DFT results

Formula; Symmetry; System; Functional; Remark; Result
MgIr2Sn2; #164; +1.5% biaxial strain in (11-20), no Poisson relaxation; GGA-PBEsol; -; "density of states within about 0.2 eV of the Fermi level 0.414 states/eV per atom; energy relative to the unstrained cell 8.372 meV/atom; mean in-plane stress, positive in tension 4.621 GPa"
BaPtAs2; P2/m; -; optB88-vdW; -; density of states within about 0.2 eV of the Fermi level 0.129 states/eV per atom
MgAl8; #139; -; r²SCAN; doubtful; density of states within about 0.2 eV of the Fermi level 0.337 states/eV per atom
Zr2C; P-31m; -; rev-vdW-DF2; -; density of states within about 0.2 eV of the Fermi level 1.032 states/eV per atom
SrMgZn2; #38; -; WC; -; "density of states within about 0.2 eV of the Fermi level 0.507 states/eV per atom; mean Fermi velocity 5.897 10⁵ m/s"
C54 TiGe2; Fddd; +2% biaxial strain in the (100) plane, other dimensions held; LDA; -; "density of states within about 0.2 eV of the Fermi level 0.380 states/eV per atom; energy relative to the unstrained cell 12.66 meV/atom; mean in-plane stress, positive in tension 6.324 GPa"
Ti3Ni; P4/mmm; -; HSE; -; "density of states within about 0.2 eV of the Fermi level 0.783 states/eV per atom; mean Fermi velocity 2.781 10⁵ m/s"
Cr2MoFe; Fm-3m; -; GGA-PBEsol; not the ground state; "density of states within about 0.2 eV of the Fermi level 1.219 states/eV per atom; spin polarisation near the Fermi level 51.17 %; shear modulus (Hill average) 105.3 GPa; Young's modulus (Hill average) 276.6 GPa; elastic constant C11 363.6 GPa; elastic constant C12 188.9 GPa"
MgAuZn2Se4; #121; +2.4% isotropic strain within the (001) plane; BLYP; -; "density of states within about 0.2 eV of the Fermi level 0.824 states/eV per atom; energy relative to the unstrained cell 4.343 meV/atom; mean in-plane stress, positive in tension 0.851 GPa"
LaNiGa3; #119; -; LAK; -; density of states within about 0.2 eV of the Fermi level 0.468 states/eV per atom
ThSiSe; #139; -; WC; -; density of states within about 0.2 eV of the Fermi level 0.169 states/eV per atom
NbPt3; #123; using the MoPt3 cell parameters; LDA; -; "density of states within about 0.2 eV of the Fermi level 0.745 states/eV per atom; mean Fermi velocity 5.807 10⁵ m/s"
LaAuZn2Si; #44; -; rSCAN; -; density of states within about 0.2 eV of the Fermi level 0.335 states/eV per atom
ZrMoS4; #6; +3% isotropic strain within the (001) plane; r²SCAN; -; density of states within about 0.2 eV of the Fermi level 0.623 states/eV per atom
ordered Ba0.5Sr0.5Ga2; #216; -; WC; -; density of states within about 0.2 eV of the Fermi level 0.574 states/eV per atom
CaIr2As2; #139; using the SrIr2As2 cell parameters; MS2; -; density of states within about 0.2 eV of the Fermi level 0.408 states/eV per atom